antipolar Pbca-HfO2 with 6.25% of the host cations replaced by neodymium and 1.56% of the oxygen sites left vacant to compensate (on a (111) polar-phase template at +2% epitaxial strain, in its own energetically favored orientation, one Hf30Nd2O63 quasirandom configuration) was studied in HSE06 on r²SCAN+rVV10 geometries (remark: not checked against measurements; 4f levels left out), where its top of the occupied states relative to that of the polar orthorhombic Pca2_1 film, anion-aligned equals -0.09 eV and its CBM position referenced to the CBM of the polar Pca21 film, using anion alignment equals 0.75 eV.
Within PBE0-D3(BJ)//ωB97X-D3(BJ), the gas-phase reaction Hf(N(CH3)2)3Cp + cyclo[OSiH2OSiH2] → Hf(OSiH2OSiH2(cyclo[CHCHCHCHCH]))(N(CH3)2)3 (second reactant: a molecular model of a siloxane ring of two Si; surface modeled: silica) (remark: not checked against measurements) is found to have an enthalpy of reaction at 298 K of -81.9 kJ/mol.
the fcc Cu Σ13 (431)[-111] symmetric tilt grain boundary containing Zr (solute coverage of one atom per 0.98 nm²) was studied in r²SCAN (remark: not checked against measurements), where its solute segregation energy at the as-cleaved fracture surface, no redistribution to more stable sites, relative to a substitutional site in bulk Cu (negative means attraction to the surface) equals -0.51 eV.
Hf-O bond breaking by F⁻(aq) in HfO2 modeled as a Hf(OH)3-OHf(OH)3 cluster (explicit solvation by 2 further H2O, 1 mol dm⁻³ etchant, mechanism in which the metal first coordinates the new ligand) was studied in ωB97M-V/C-PCM//B3LYP-D4 (remark: this method missed its lab check; includes the metal's uptake of water; the metal may hold too few waters; forms with a further bridge, which can be much lower, were left out), where its relative Gibbs energy of the post-reaction complex (25 °C, separated reactants as zero) equals -105.8 kJ/mol.
Within PBEsol (partly with r²SCAN force constants) + T-matrix and Boltzmann transport, the Ga vacancy in zinc-blende GaSb [F-43m] (-3 charge state, 1 × 10²⁰ defects per cm³, at 300 K within the relaxation time approximation, excluding scattering by free carriers) (remark: the same calculation in r2SCAN missed its lab check on dopants that give free carriers; the defect's scattering is probably a little low; from a small supercell, whose images affect the defect strongly; the host's gap nearly or wholly closes in this functional; a lower structure may have been missed; this charge state may not be the stable one) is found to have a frequency up to which the spectral thermal conductivity integrates to 50% of κ_lat of 0.77 THz and a phonon mean free path at 50% cumulative thermal conductivity of 300 nm.
Within transition-state theory on PBEsol, one adsorbed B atom on an Hf(0001) substrate (remark: the same calculation in r2SCAN+rVV10 missed its lab check on barriers) is found to have a hop frequency per pathway in the easiest direction at 25 °C of 25000 s⁻¹, a hop frequency per pathway in the easiest direction at 100 °C of 1.4e+06 s⁻¹, a hop frequency per pathway in the easiest direction at 250 °C of 1.3e+08 s⁻¹ and a hop frequency per pathway in the easiest direction at 400 °C of 1.7e+09 s⁻¹.
interstitial O near the interface of SiO2 on Si0.5Ge0.5(001) strained to Si (0.9 Å into the Si0.5Ge0.5 from interface 2, bonded to 2 Si at charge 0, bonded to 2 Si at charge -2, Fermi level at the VBM of Si0.5Ge0.5, against O2 molecules) was studied in r²SCAN (remark: one site in one model; its depth differs with its charge; not checked against measurements), where its E_form(q = -2) equals 0.11 eV.
Randomly distributed substitutional Ge on Ir sites in Ir [Fm-3m] (N_defects/N_sites = 12.0/100) was studied in PBEsol, where its density of states at the Fermi level equals 0.86 states/(eV atom).
Within r²SCAN, Ag_Rh in RhSi (rhodium silicide) [Pnma] (remark: not checked against measurements) is found to have a heat of solution of silver (references: bulk Ag and bulk Rh) of 2.36 eV.
Within r²SCAN+rVV10, the reaction O-TaCl4* + H2O → O-TaCl3(OH)* + HCl (co-reactant's ligand exchange; following O-H* + TaCl5 → O-TaCl4* + HCl; the grafted Ta is bonded to two O of the surface) on hydroxylated monoclinic-phase HfO2(-111) at 2.3 terminal plus 2.3 bridging OH per nm² (in-plane supercell area of 1.31 nm²) (remark: the reference surface relaxed to a lower form; the surface rearranged as it relaxed) is found to have a ZPE(separated products) − ZPE(separated reactants) of -0.07 eV.
Within DD-r²SCAN, V_S in 2H-MoS2 [P6_3/mmc] (total magnetic moment 0 μB for q = 0 and 1 μB for q = -1) (remark: may be a broken-symmetry spin state; such values missed their lab check) is found to have a ΔE_rel at q = 0, initial geometry q = -1 of 0.08 eV, a Huang–Rhys factor in charge state 0, starting from the geometry of charge state -1 of 3.9, an accepting-mode phonon energy ħΩ for charge state 0, along the 0/-1 configuration coordinate of 21 meV, a ΔE_rel at q = -1, initial geometry q = 0 of 0.09 eV, a Huang–Rhys factor in charge state -1, starting from the geometry of charge state 0 of 4.0 and an accepting-mode phonon energy ħΩ for charge state -1, along the 0/-1 configuration coordinate of 21 meV.
Within r²SCAN+rVV10, an O atom (bonded to C) of intact adsorbed Co(CO)3(NO) on bare Mo(110) (coverage 0.89 per nm²) is found to have an internuclear distance of the oxygen-carbon bond of 1.14 Å and a vertical distance above the highest heavy atom of the adsorbate-free surface of 4.9 Å.
the aqueous cleavage of the Si-N bond of SiF3-NHSiH3 (a cluster model of silicon nitride) by acid hydrolysis with H3O⁺ (2 further explicit waters, etchant at 1 mol/L, associative path) was studied in r²SCAN-D4/SMD//B3LYP-D4 (remark: this method missed its lab check; ωB97M-V's Si-N barriers are far below those from measured etch rates), where its ΔG‡ at 25 °C (maximum rise in G from the reactants or any prior minimum) equals 52.3 kJ/mol and its log10 of the pseudo-first-order Eyring rate constant per bond in s⁻¹ at 25 °C and 1 mol/L etchant equals 3.6.
V_Zr in ZrSiO4 [I4_1/amd] (total magnetic moment 1 μB for q = -3 and 0 μB for q = -4) was studied in r²SCAN (remark: one charge is never the lowest (negative U); such values missed their lab check), where its PL FWHM (0 K, electron capture, initial charge -3) equals 0.55 eV.
Within r²SCAN+rVV10, the reaction Si-H + H2 → Si-H + H2 of one molecule with one Si-H bond in amorphous Si52N56H16 (a model of Si-rich SiN:H at 13 at.% H concentration) (at one 1.49 Å bond picked for a low transition state, with the attacked Si bonded to 1 H, 2 N and 1 Si, and the leaving H to 1 Si, in the product) (remark: the glass is a bond-switching model) is found to have an atoms-in-molecules (AIM) charge on the Si undergoing attack of 2.27 e and a Bader charge q of the attacking H from the incoming molecule of -0.65 e.
cation-deficient wurtzite Al0.75Sc0.25N with 2.08% of cation sites vacant to compensate Hf on 6.25% of cation sites (uniform switching path through layered-hexagonal, (0001) film, ε_biax = +1%, one quasirandom Al32Sc12Hf3N48 cell) was studied in r²SCAN+rVV10, where its mean anion displacement between the two polarization states, relative to the cations equals 0.889 Å and its path-averaged effective charge of an anion equals -3.06 e.